Computed values

| Formula | Space group | Case | Functional | Remark | Result |
|---|---|---|---|---|---|
| CaZrP$_2$ | R-3m | Sc replacing Zr, 1 in every 7 substituted | rev-vdW-DF2 | doubtful: it includes the strain energy of another functional's geometry | substitution energy E$_{sub}$ 0.27 eV |
| Tl$_5$Te$_2$Br | I4/mcm | Cl replacing Br, 1 in every 4 substituted | r²SCAN | - | calculated largest energy gap near the Fermi level 0.412 eV; calculated E$_{gap}$ (HOMO-LUMO) 0.412 eV |
| GeS$_2$ | Fdd2 | Te replacing Ge (site 2 of 2), 1 in every 12 substituted | HSE | - | average nearest-neighbor distance at the 4-coordinate dopant site 2.483 angstrom; ΔV$_{atom}$/V$_{atom}$ 8.201 % |
| TiVMoCo | F-43m | - | GGA-PBEsol | - | average DOS within approximately ±0.4 eV of the Fermi level 0.816 states/eV per atom |
| Bi$_3$Se$_4$ | R-3m | - | r2SCAN+D3(BJ)-ATM | - | average DOS within approximately ±0.4 eV of the Fermi level 0.373 states/eV per atom |
| ZrCu$_5$ | P6/mmm | neutral Cu vacancy (12-fold site), 36-atom host supercell, Cu-rich regime | PET-MAD-S 1.6 (machine-learned potential) | - | formation enthalpy 1.32 eV |
| HfSn2S3Se3 | R3 | sheet, 2 layers | HSE06+D3 | - | cleaving energy 0.22 J m⁻² |
| ordered Hf$_{0.75}$Ti$_{0.25}$Se$_2$ | R-3m | 2D form, layer count 1 | rev-vdW-DF2 | - | IP 5.53 eV |
| SrMgPd | - | thin (100)-oriented layer, about 8 Å thick, with silicon in place of the outermost palladium | GGA-PBEsol | - | mean nearest-neighbour distance 2.810 angstrom; thickness t measured between outermost atomic centres 6.468 angstrom; d$_{NN}$ between a substituted site and the rest of the film 2.576 angstrom |
| TiSiC2 | P-4m2 | - | r²SCAN | - | calculated largest energy gap near the Fermi level 0.522 eV; calculated E$_{gap}$ (HOMO-LUMO) 0.522 eV |
| Li12Bi3Sb | Imm2 | - | SevenNet-l3i5 (machine-learned potential) | - | formation energy -0.55 eV atom⁻¹ |
| Ca$_3$STe$_2$ | P-3m1 | (11-20) face, 6.4 Å thin film | SCAN+rVV10 | - | E$_{vac}$ − E$_{CBM}$ 2.76 eV |